DFT results

| Compound | Space group | Case | Functional | Result |
|---|---|---|---|---|
| rock-salt SnSe | - | (001) face, 8.9 Å film | PBEsol | average nearest-neighbor distance 2.874 Å; z_max − z_min of the slab's atomic positions 5.778 Å; smallest interatomic separation 2.859 Å |
| Mg₃STe₂ | No. 164 | (112̄0) face, 6.0 Å film | PBEsol | average nearest-neighbor distance 2.712 Å; z_max − z_min of the slab's atomic positions 4.325 Å; smallest interatomic separation 2.521 Å |
| TiNbO₄ | No. 119 | (100) face, 7.9 Å film | PBE | average nearest-neighbor distance 1.887 Å; z_max − z_min of the slab's atomic positions 6.249 Å; smallest interatomic separation 1.810 Å |
| ordered Sr₀.₆Ca₀.₄O | No. 12 | (010) face, 7.0 Å film | LDA | average nearest-neighbor distance 2.271 Å; z_max − z_min of the slab's atomic positions 5.283 Å; smallest interatomic separation 2.200 Å |
| TiPtSi₂ | No. 31 | (100) face, 6.0 Å film | PBEsol | average nearest-neighbor distance 2.487 Å; z_max − z_min of the slab's atomic positions 4.285 Å; smallest interatomic separation 2.416 Å |
| Cu2GeSe3 | Cc | (010) surface, 17.6 Å film | PBEsol | average nearest-neighbor distance 2.367 Å; z_max − z_min of the slab's atomic positions 16.19 Å; smallest interatomic separation 2.323 Å |
| TaC | - | (112̄0) surface slab, about 11 Å thick, with Ge for the outermost C | PBEsol | average nearest-neighbor distance 2.279 Å; thickness d from the bottommost to the topmost atom 10.62 Å; distance from a substituent to the closest unsubstituted atom of the slab 2.772 Å |
| MgCuAl2 | - | (001) film, about 14 Å thick, with Ti for the outermost Al | PBEsol | average nearest-neighbor distance 2.545 Å; thickness d from the bottommost to the topmost atom 13.48 Å; distance from a substituent to the closest unsubstituted atom of the slab 2.494 Å |